At the DSH level, O4ScTa in P2_1/c, No. 14 shows a theoretical band gap of 5.05 eV.
According to PBEsol, AgSnBi in F-43m has a formation energy of 0.03 eV per atom.
According to PET-OMat-S (machine-learned potential), MnNaSe2 in I-4m2, No. 119 has a volume of 23.7 Å³ per atom.
At the rVV10 level, Cu2O2PbS2Sr in P3m1, No. 156 shows a volume of 18.9 Å³ per atom.
According to vdW-DF3-opt2, ordered AuGaTe1.5Se0.5 in C2, No. 5 (remark: doubtful: the cell and its end members may not have kept one structure) has an energy of mixing from AuGaTe2 and AuGaSe2 in the I-42d structure of 7.357 meV/atom.
According to HISS, NiSc2Si2Zn in Pmm2, No. 25 has a density of states within about 0.2 eV of the Fermi level of 0.362 states/eV per atom.
At the MS0 level, GeNbTi in Ima2, No. 46 shows a density of states within about 0.2 eV of the Fermi level of 0.596 states/eV per atom.
According to PBEsol, BIn3NP3 in Cm, No. 8 has a bulk modulus of 79 GPa.
At the SevenNet-l3i5 (machine-learned potential) level, Au3GaIn2O6 in C2/m, No. 12 shows a shear modulus (Hill average) of 37.01 GPa, a Young's modulus (Hill average) of 101.3 GPa, a Poisson's ratio (Hill average) of 0.369, a longitudinal speed of sound in a polycrystal of 4.335 km/s, a transverse speed of sound in a polycrystal of 1.976 km/s and an elastic Debye temperature of 272.6 K.
According to HSE06, CaCs2SSe3Zn2 in Cm, No. 8 (constrained to the Cs2SrZn2Se3S lattice) (remark: without LO-TO splitting) has a highest zone-center phonon frequency of 242 cm⁻¹.
According to PBEsol, La2Zn2PSbO2 in P4mm (-1.5% uniaxial strain along [100]) has a theoretical band gap of 0.00 eV.
At the PET-MAD-S 1.6 (machine-learned potential) level, Mo2N4NbRu in P3m1, No. 156 shows an elastic constant C44 of 176.6 GPa, a Poisson's ratio (Hill average) of 0.290, a longitudinal speed of sound in a polycrystal of 7.079 km/s, a transverse speed of sound in a polycrystal of 3.847 km/s and an elastic Debye temperature of 590.1 K.
According to PBEsol, FePPd in P4/nmm, No. 129 has a formation energy of -0.60 eV per atom.
According to r2SCAN, ordered Sn0.25Ge0.375Si0.375 in Cmm2, No. 35 has a volume of 24.5 Å³ per atom.
According to rSCAN, Ba2IrCu in R3m (remark: doubtful: it includes the strain energy of another functional's geometry) has a formation energy of -0.15 eV per atom.
At the HSE06 level, B4Cr in Immm, No. 71 (uniaxial [100] strain of -1.6%) shows a theoretical band gap of 0.00 eV.
According to MS2, GaNaSe2 in P-3m1, No. 164 has a formation energy of -0.79 eV per atom.
At the HSE06 level, AlTi2 in Cmcm, No. 63 (constrained to the V2Al lattice) shows a theoretical band gap of 0.00 eV.
According to PBEsol, Ge5SSe2Te2 in R3m (-1% biaxial strain in the (0001) plane) has an energy relative to the unstrained cell of 1.526 meV/atom and a mean in-plane stress, positive in tension of -1.096 GPa.
According to PBEsol, N3Rb in R-3m, No. 166 has a formation energy of -0.23 eV per atom. Experiment gives N3Rb (I4/mcm) a formation enthalpy of -0.29 kJ/mol, or -0.000751 eV/atom.
At the PBEsol level, F6PbRb2Zn in Fm-3m, No. 225 shows a hole mass (harmonic mean over directions) of 0.848 m_e, a shear modulus (Hill average) of 19.02 GPa, a Young's modulus (Hill average) of 51.61 GPa, an elastic constant C11 of 110.5 GPa and an elastic constant C12 of 34.86 GPa.
According to HSE06, AuMnNi in I4mm, No. 107 (remark: not the ground state) has a volume of 14.8 Å³ per atom.
At the PET-OMat-S (machine-learned potential) level, MgRu4Zr in F-43m, No. 216 (remark: without LO-TO splitting) shows a highest zone-center phonon frequency of 306 cm⁻¹.
According to LDA, TiVW2 in P4/mmm, No. 123 has a density of states within about 0.2 eV of the Fermi level of 1.197 states/eV per atom and a mean Fermi velocity of 4.582 10⁵ m/s.